When a neutral Y vacancy in D03 Mg3Y (Fm-3m) (32-atom cell) is calculated with TPSS, the density of states within about 0.4 eV of the Fermi level is 0.506 states/eV per atom.